Crystal  Space group  System  Theory  Remark  Result
orthorhombic Ti$_{5}$Cd$_{3}$  Cmmm  -  DFT-PBEsol  without LO-TO splitting  highest zone-center phonon frequency 245 cm⁻¹
cubic C$_{4}$H$_{6}$AuF$_{6}$N$_{2}$P  Pa-3  under uniaxial strain of -2% in the [110] direction  rVV10  -  uniaxial stress, positive in tension -0.334 GPa
trigonal KMgBiF$_{6}$  P312  pressure: 3 GPa  DFT-HSE06  -  mean electron effective mass 1.30 electron masses
cubic CuHf  Pm-3m  -  SevenNet-l3i5 (machine-learned potential)  without LO-TO splitting  highest zone-center phonon frequency 131 cm⁻¹
tetragonal SrInAlS$_{4}$  P4/nbm  -  PET-OMat-S (machine-learned potential)  -  volume 26.1 Å³ per atom
orthorhombic Ge$_{2}$H$_{6}$O$_{2}$S  Cmcm  under uniaxial strain of -2.25% in the [010] direction  rVV10  doubtful  hole mass (harmonic mean over directions) 1.184 m_e
orthorhombic V$_{3}$RhPt$_{4}$  Amm2  -  DFT-PBEsol  -  volume 13.9 Å³ per atom
CsTaF3  P63/mmc  -  DFT-PBEsol  -  formation energy -2.11 eV per atom